compound & case & theory & remark & result \\
\hline
N₂O* → N₂* + O* on Ru(0001) precovered with 0.6 cymene nm⁻² & 1.59 nm² cell, cymene: p-cymene & harmonic transition-state theory on r²SCAN+rVV10//rev-vdW-DF2 & the same calculation in rev-vdW-DF2 missed its lab check on clean surfaces' barriers & log10 of the forward rate constant in s⁻¹ at 200 °C 11.2; log10 of the forward rate constant in s⁻¹ at 300 °C 11.5; log10 of the forward rate constant in s⁻¹ at 400 °C 11.7; base-10 logarithm of the per-site reverse rate constant in s⁻¹ at 300 °C and unit coverages -15.3 \\
*CH₃N(CH₂)CH₂CH₂N(CH₃)CH₃ → *CH₃N(CH₃)CH₂CH₂NCH₃ + *CH₂ on the Al-terminated (100) facet of NiAl & - & harmonic transition-state theory on rev-vdW-DF2 & this method missed its lab check on barriers; the program warned about an electronic state & log10 of the forward rate constant in s⁻¹ at 200 °C 4.3; log10 of the forward rate constant in s⁻¹ at 300 °C 6.0; log10 of the forward rate constant in s⁻¹ at 400 °C 7.2; base-10 logarithm of the per-site reverse rate constant in s⁻¹ at 300 °C and unit coverages -4.8 \\
elementary step N₂O* → NO* + N* on O-covered Mo(110) with 10.7 preadsorbed O atoms per nm² & simulation cell of 1.12 nm² in the surface plane & harmonic transition-state theory on r²SCAN+rVV10//rev-vdW-DF2 & the same calculation in rev-vdW-DF2 missed its lab check on clean surfaces' barriers; the layer rearranges into a higher form than its reference, and a lower one may exist; an adsorbed state may be short-lived; it may split as it lands; the layer has a lower arrangement that the search missed; the barrier may be far too high, as the path may not begin at the reactant's lowest pose; the barrier may be far too high, as the top wasn't joined to the reactant; no saddle, as the path falls straight to the products & log10 of the forward rate constant in s⁻¹ at 200 °C 5.3; log10 of the forward rate constant in s⁻¹ at 300 °C 6.8; log10 of the forward rate constant in s⁻¹ at 400 °C 7.9 \\
elementary step CH₃CH(CH₃)OH* → CH₃CH(CH₂)OH* + H* on F-covered Rh(111) with 9.9 preadsorbed F atoms per nm² & simulation cell of 1.01 nm² in the surface plane & harmonic transition-state theory on optB88-vdW//rev-vdW-DF2 & the same calculation in rev-vdW-DF2 missed its lab check on clean surfaces' barriers; may be too fast, as any rise to the separated fragments isn't counted & log10 of the forward rate constant in s⁻¹ at 200 °C 4.4; log10 of the forward rate constant in s⁻¹ at 300 °C 5.9; log10 of the forward rate constant in s⁻¹ at 400 °C 6.9 \\
surface reaction cyclo[C(CH₂)CCCHCH(O)](ads) → cyclo[C(CH)CCCHCH(O)](ads) + H(ads) on Ir(100) & - & harmonic transition-state theory on r²SCAN+rVV10//rev-vdW-DF2 & the same calculation in rev-vdW-DF2 missed its lab check on barriers & log10 of the forward rate constant in s⁻¹ at 200 °C 5.7; log10 of the forward rate constant in s⁻¹ at 300 °C 7.1; log10 of the forward rate constant in s⁻¹ at 400 °C 8.0; base-10 logarithm of the per-site reverse rate constant in s⁻¹ at 300 °C and unit coverages 7.2 \\
cleavage of ZrHCl₃* into ZrCl₃* + H* on a D0₂₃ ZrAl₃(110) slab terminated by Al & - & harmonic transition-state theory on r²SCAN+rVV10//rev-vdW-DF2 & the same calculation in rev-vdW-DF2 missed its lab check on barriers & log10 of the forward rate constant in s⁻¹ at 200 °C 5.7; log10 of the forward rate constant in s⁻¹ at 300 °C 7.1; log10 of the forward rate constant in s⁻¹ at 400 °C 8.1; base-10 logarithm of the per-site reverse rate constant in s⁻¹ at 300 °C and unit coverages 11.6 \\
reaction CoCp(CO)2* → Co(cyclo[CCHCHCHCH])(CO)2* + H* on Co/Si-terminated CoSi2(110) & - & harmonic transition-state theory on optB88-vdW//rev-vdW-DF2 & the same calculation in rev-vdW-DF2 missed its lab check on barriers; it probably has a faster way to split & log10 of the forward rate constant in s⁻¹ at 200 °C 4.0; log10 of the forward rate constant in s⁻¹ at 300 °C 5.6; log10 of the forward rate constant in s⁻¹ at 400 °C 6.8; base-10 logarithm of the per-site reverse rate constant in s⁻¹ at 300 °C and unit coverages 1.8; log10 of the reaction probability per gas-surface collision at 300 °C 0.0 \\